## Hf₆MnPt₂ (#38)
r2SCAN meta-GGA results
Mn atomic magnetic moment μ(Mn): 0.82 μ_B

## Na₃RhPu₃S₈ (#166)
r2SCAN meta-GGA results
centroid of the occupied S 3p PDOS (E_F = 0): -3.09 eV

## InBr (indium monobromide) (#63)
r²SCAN+rVV10 results
In–Br nearest-neighbor distance: 2.98 Å

## Pb₂MnAlO₂(BO₃)₂ (#14)
r²SCAN+U results
magnetization M: 0.3 μ_B/atom